DFT results

HSE06//r2SCAN+rVV10 gives HBr/m-HfO2(-111) at a coverage of 5.3 HBr per nm², starting from the clean surface (in-plane supercell area: 1.31 nm2) (remark: a rebuilt layer, which a real surface needn't reach) a vacuum-level shift ΔE_vac from the unmodified surface, with the slab-interior potential as reference of 1.37 eV.
r2SCAN ΔSCF predicts that a Ga atom (neighbours O at 1.82, 1.82, 1.84 and 1.87 Å; nearest metal Zn at 2.99 Å) in amorphous InGaZnO4 (cooled at 3 K/ps) (defect-free, quenched sample 5) (remark: not checked against measurements; a learned potential made the glass) has a Ga 2p chemical shift in binding energy, referenced to the average of all Ga sites in the defect-free film of -0.54 eV.
transition-state theory on optB88-vdW//r2SCAN+rVV10 gives the reaction O-H* + ZrCl4 → O-ZrCl3* + HCl at a full inhibitor layer of (dimethylamino)trimethylsilane (bound by SiMe3(NMe2) + H* → SiC3H9* + C2H7N; 2.8 per nm²) on amorphous SiO2 with 4.1×10¹⁴ OH/cm² (1.45 nm² surface unit cell, gas-phase pressure of 10 Pa) (remark: not checked against measurements; one patch of a glass that a learned potential made; the slab has a lower form; with estimated vibrations) a log10(r_net / s⁻¹) per site at 150 °C, competing reactions neglected of -7.7, a log10(r_net / s⁻¹) per site at 250 °C, competing reactions neglected of -6.5 and a log10(r_net / s⁻¹) per site at 350 °C, competing reactions neglected of -5.6.
PBEsol + Boltzmann transport with a constant relaxation time gives Ga16Co3Y4 [P4/mmm] (cell and coordinates from the r²SCAN meta-GGA) (remark: the same calculation in r2SCAN missed its lab check on Hall coefficients for a constant mean free path; so anisotropic that a polycrystal's value can lie far from the mean) an ordinary R_H (B ∥ a, B → 0, 295 K) of -10.7 ×10⁻¹⁰ m³/C, an ordinary weak-field Hall coefficient at 295 K with the field along the c axis (negative for electron-like carriers) of 2.52 ×10⁻¹⁰ m³/C and an orientationally averaged weak-field ordinary Hall coefficient at 295 K of -6.26 ×10⁻¹⁰ m³/C.
r2SCAN+rVV10 predicts that Si2Cl6 adsorbed on bare TiN(100) (1.16 nm² cell) (remark: not checked against measurements; the adsorbed molecule has a nearly broken bond) has a molecular ΔE_ads (negative for binding) of -3.07 eV.
transition-state theory on r2SCAN+rVV10 gives trichloro(cyclopentadienyl)hafnium adsorbed on a full inhibitor layer of bis(dimethylamino)dimethylsilane (bound by SiMe2(NMe2)2 → SiC6H17N2* + ½ H2; 1.9 per nm²) on bare ruthenium(0001) (1.57 nm² surface unit cell, gas-phase pressure of 10 Pa) (remark: not checked against measurements; with estimated vibrations) a log₁₀ of the equilibrium fractional surface coverage of the undissociated molecule at 250 °C, reactions excluded of -9.0.
r2SCAN+rVV10//rev-vdW-DF2 predicts that AlH(CH3)I* → AlHI* + CH3* on Al/Sc-terminated Al3Sc(111) (remark: the same calculation in rev-vdW-DF2 missed its lab check) has an activation energy from the adsorbed reactant of 0.84 eV and a transition-state energy relative to the gas-phase reactant of -1.23 eV.
transition-state theory on optB88-vdW//r2SCAN+rVV10 (no better than guessing on published processes) predicts that the initial uptake of (cyclopentadienyl)tris(dimethylamido)hafnium after the inhibitor 1,3-dimethylimidazol-2-ylidene (100 Pa; a layer with a one-molecule gap in each cell wherever it stays, which leaves SiO2 with none) on bare Cu(111) versus amorphous SiO2 with 4.1 OH per nm² (precursor at 10 Pa) (remark: r2SCAN+rVV10 missed its lab check on sticking probabilities; first steps on ideal surfaces, not a film's selectivity; one patch of a glass that a learned potential made; the slab has a lower form; this approach missed its lab check on selectivity; uptake on Cu(111) is rough; uptake on SiO2 may be too high) has an orders of magnitude by which uptake on Cu(111) is faster than on SiO2 at 250 °C of -13.0 and an orders of magnitude by which uptake on Cu(111) is faster than on SiO2 at 350 °C of -11.9.
scalar-relativistic MP2 gives a two-atom system of uncharged Mn and Nb in free space (lowest state found, impact parameter b = 0, vs. E_cm) (remark: not checked against measurements) a r_min(E = 100 eV) of 0.981 Å, a r_min(E = 300 eV) of 0.792 Å, a r_min(E = 1000 eV) of 0.590 Å and a r_min(E = 3000 eV) of 0.409 Å.
r2SCAN gives the O_i–O_i pair in 4H-silicon carbide (4H phase, q = 0, C lattice site with 4 C–Si distances of 1.88–1.90 Å) (remark: such values missed their lab check) an average change in silicon 2p binding energy from its perfect-crystal value for 2 atoms 3.0 Å from the defect center (initial-state approximation) of 0.10 eV, an average change in carbon 1s binding energy from its perfect-crystal value for 2 atoms 3.0 Å from the defect center (initial-state approximation) of -0.23 eV, an average change in carbon 1s binding energy from its perfect-crystal value for 2 atoms 3.1 Å from the defect center (initial-state approximation) of 0.34 eV, an average change in carbon 1s binding energy from its perfect-crystal value for 2 atoms 3.5 Å from the defect center (initial-state approximation) of 0.01 eV and an initial-state ΔBE(C 1s) vs. defect-free crystal (single atom at r = 3.8 Å from defect center) of 0.51 eV.
HSE06 on r2SCAN+rVV10 geometries predicts that the 5-cation-layer free-standing (11-20) slab of hexagonal wurtzite GaN (P63mc) (clean slab) (remark: this method missed its lab check; the k-mesh can miss a band edge) has an ionization energy from the bulk VBM averaged over both surfaces of 6.59 eV.
transition-state theory on ωB97M-V//PBE0-D3(BJ) predicts that the gas-phase reaction InMe2(NiPr2) → InHMe2 + iPrN=CMe2 (remark: not checked against measurements) has a log10 of the HPL rate constant k∞ in s⁻¹ at 200 °C of -0.8, a log10 of the HPL rate constant k∞ in s⁻¹ at 300 °C of 1.7 and a log10 of the HPL rate constant k∞ in s⁻¹ at 400 °C of 3.4.
HSE06 (relaxed in HSE06) predicts that substitutional F on the O site in amorphous In-Zn-O (In:Zn = 1:5) (Fermi energy set to the CBM, with respect to ½F2 and ½O2) (remark: a learned potential made the glass; not checked against measurements; some of its traps are shallow in r2SCAN, and may ionise in a larger cell) has a standard deviation of the formation energy over sites, charge state -1 of 0.54 eV.
r2SCAN-D4//ωB97X-D3(BJ) predicts that gas-phase IrO2F fragmenting into IrO2 and atomic fluorine (remark: not checked against measurements) has a D_0 of 4.43 eV.
B2GP-PLYP-D3(BJ)//ωB97X-D3(BJ) gives the gas-phase ion-pair formation e⁻ + SnOI → SnI⁺ + O⁻ + e⁻ (remark: not checked against measurements) a thermochemical threshold E_th(0 K) of 8.80 eV.
r2SCAN on r2SCAN+rVV10 geometries gives intact adsorbed SiH2I2 on bare Cu(111) (coverage 1.14 per nm²) (remark: partly dissociated, with a bond stretched by over 18%; at best metastable, as a reacted form is lower) a work function after adsorption of 4.48 eV.
HSE06 gives the point defect Be_Si in diamond cubic silicon (net magnetization 1 μB (q = -1), 0 μB (q = -2)) a trap level E_t − E_v (−/2−) of 0.40 eV and a trap depth E_c − E_t (−/2−) of 0.74 eV.
PBEsol gives interstitial C at the metastable form of the coincidence interface of IrAl(110) with O-terminated α-quartz SiO2(0001) (Γ = 1/1.27 atoms/nm², 10:6 interface supercell, twisted by 0°, SiO2 lattice strained 1.4% and -0.6%) (remark: not checked against measurements; an idealized interface, with no sites tried inside the SiO2; the partner has distorted; the clean interface may be only metastable) a minimum segregation energy over all sites, referenced to an interstitial site in bulk IrAl (negative = attractive) of -4.76 eV.
r2SCAN gives an H atom (neighbours Zn at 1.76 Å (which has 5 O), In at 1.83 Å (5 O); nearest O at 2.23 and 2.40 Å) at interstitial H (charge -1; as H on metal; nearest metals Zn at 1.8 Å, In at 1.8 Å, Ga at 2.5 Å, Ga at 3.1 Å and In at 3.2 Å) in a-InGaZnO (In:Ga:Zn = 2:2:1) (remark: such values missed their lab check, which had only other elements; a learned potential made the glass; usually not the lowest form at this charge) a ²H QCC (C_Q) of 0.052 MHz and a quadrupole asymmetry parameter η of 0.62.
PBE0-D3(BJ)/SMD//B3LYP-D4 gives Si-O scission by HF with HOAc (aqueous, SiO2 modeled as the cluster Si(OH)2F-OSi(OH)3) (associative mechanism, 3 additional explicit waters, preformed etchant complex at 1 mol/L) (remark: this method missed its lab check; the change with temperature is unreliable) a log10 of the Eyring rate constant per bond (s⁻¹) at 80 °C and 1 M preassociated etchant of 5.4.
r2SCAN gives P on Ga's site in β-Ga2O3 [C2/m] (on the 4i site with 4 O neighbours at a mean 1.85 Å) a distance between P and its nearest neighbor O in the +2 charge state of 1.54 Å and a Δr(P) from the lattice site, q = +2 of 0.04 Å.
r2SCAN ΔSCF on r2SCAN+rVV10 geometries predicts that an Al atom (bonded to 3 C, and to O of the surface) of intact adsorbed AlEt3 on hydroxylated α-Al2O3(0001), with 15.3 bridging OH per nm² (coverage 0.73 per nm²) (remark: not checked against measurements) has an Al 2p3/2 CLS (reference: Al coordinated to 3 C in a free Et3Al molecule) of -2.27 eV, an initial-state part of the Al 2p3/2 shift (relative to Al bonded to 3 C in gaseous AlEt3) of -1.24 eV and a final-state (screening) part of the Al 2p3/2 shift (relative to Al bonded to 3 C in gaseous AlEt3) of -1.03 eV.
HSE06 gives boron-doped wurtzite Al0.75Sc0.25N (2.08% of cation sites) (cell and ions relaxed to zero stress, single Al35Sc12BN48 SQS cell) (remark: not checked against measurements) a lattice parameter a of 3.213 Å and a lattice parameter c of 4.971 Å.
ωB97M-V//ωB97X-D3(BJ) gives gaseous Ti(NH2)4 (name: tetraamidotitanium) a cation energy change on optimisation from the neutral molecule's geometry of -0.89 eV.
LAK on r2SCAN geometries predicts that a Ga atom (bonded to 6 O; 2.95 Å from the defect) at an O vacancy holding two H (charge +2; as one H on metal and a hydroxyl; the missing O was bonded to 3 Ga; nearest metals Ga at 2.0 Å, Ga at 2.2 Å, Ga at 2.6 Å, Ga at 3.2 Å and Ga at 3.4 Å) in amorphous In-Ga mixed oxide with a molar In-to-Ga ratio of 1:5 (remark: such values missed their lab check; a learned potential made the glass) has a ⁷¹Ga quadrupolar coupling constant C_Q of -6.9 MHz.
r2SCAN predicts that an O vacancy in a stack of monoclinic HfO2(010) between TiN(001) electrodes with 3.7 more O per nm² (4.3 Å from the electrode's outer plane at interface 1, in the monoclinic HfO2, at a site bonded to 4 Hf, 9.4×10¹³ per cm²) (remark: one site in one model; includes a wider rearrangement of the stack; not checked against measurements) has a formation energy with E_F at the electrode Fermi level, relative to O2 molecules of 5.37 eV, an energy to scavenge this O into the electrode by exchange with an inner N, which moves towards or into the interface (ΔE < 0 favourable) of 6.29 eV, an oxygen scavenging energy of this site, with the O filling an existing N vacancy of the electrode (negative = favorable) of 1.02 eV and an energy change on moving this site's O atom to the closer interface (negative if energetically favorable) of 3.05 eV.
r2SCAN predicts that amorphous gallium zinc oxide (Ga:Zn = 1:1 in atomic ratio) with interstitial hydrogen (162-atom supercell, sample 6, E_F at the CBM, referenced to ½H2) (remark: a learned potential made the glass; not checked against measurements; includes a lasting rearrangement of the glass) has a formation energy of the charge -1 defect at its most stable site as an OH group with two electrons trapped alongside of 0.43 eV.
r2SCAN+rVV10//rev-vdW-DF2 predicts that the reaction CoCl* + H* → Co* + HCl* on Co/Si-terminated CoSi(100) (remark: the same calculation in rev-vdW-DF2 missed its lab check; the energy of spin polarization is rev-vdW-DF2's; the saddle is mainly another motion than the bond's breaking; the slab's lower magnetic state isn't used) has an activation energy relative to the separately adsorbed reactants of 1.99 eV.
r2SCAN-D4//ωB97X-D3(BJ) predicts that the gas-phase dissociation GeMeI → GeMe + I (remark: not checked against measurements) has a D_0 of 2.94 eV.
r2SCAN+rVV10//rev-vdW-DF2 gives the reaction Ni(dmap)2* + H* → Ni(dmap)* + Hdmap* on Ni(111) (Hdmap: 1-dimethylamino-2-propanol, dmap: 1-dimethylamino-2-propoxide) (remark: this method puts whole depositions too far uphill) a ΔE_r (each adsorbed species calculated separately) of 0.66 eV.
harmonic transition-state theory on RPBE//rev-vdW-DF2 predicts that the surface reaction CH3CH2CH2* → CH3CHCH2* + H* on the Si-terminated MnP-type RhSi(011) surface (axes b < a < c) has a 200 °C forward rate constant, log10(k/s⁻¹) of 0.7, a 300 °C forward rate constant, log10(k/s⁻¹) of 2.9, a 400 °C forward rate constant, log10(k/s⁻¹) of 4.5 and a log10 k_b (s⁻¹ per site, unit coverages) at 300 °C of 8.4.
ωB97M-V with measured sublimation enthalpies predicts that the reaction TaF5(g) + 5/2 [AlH(CH3)2]2(g) → Ta(s) + 1/2 Al(CH3)3(g) + 4 Al(CH3)2F(g) + 1/2 Al(CH3)F2(g) + 5/2 H2(g) (remark: this method missed its lab check) has a reaction enthalpy at 298 K of -0.75 eV.